DFT results

Mercury on the gallium site in ZrCu2Ga in Fm-3m (1 in 8) was studied in r²SCAN (remark: doubtful), where its energy of substitution equals 0.54 eV.
Carbon on the nitrogen site in SrIrBN in P4/nmm (1 in 8) was studied in mBEEF (remark: doubtful: it includes the strain energy of another functional's geometry), where its energy of substitution equals 3.70 eV.
Within GGA-PBEsol, lead on the indium site (5-fold site) in SrMgIn3 in I-4m2 (1 in 15) is found to have an energy of substitution of 0.29 eV.
Mg substituting for W in CaWO4 in I41/a (1 in 8) was studied in r2SCAN+D3(BJ), where its energy of substitution equals 9.05 eV.
Antimony on the bismuth site in Ga2SnBi2 in I4/mmm (1 in 10) was studied in HSE06 (remark: doubtful: it includes the strain energy of another functional's geometry), where its energy of substitution equals 0.07 eV.
Within MACE-MPA-0 (machine-learned potential), magnesium on the calcium site in CaB2H8 in P42/m (1 in 4) is found to have an energy of substitution of 2.10 eV.
Within r²SCAN, mercury on the cadmium site in BeCd2O3 in Cmc21 (1 in 16) is found to have an energy of substitution of 1.92 eV.
Iron on the chromium site in CrCuAl2 in P4/mmm (1 in 8) was studied in GGA-PBEsol, where its energy of substitution equals -0.44 eV.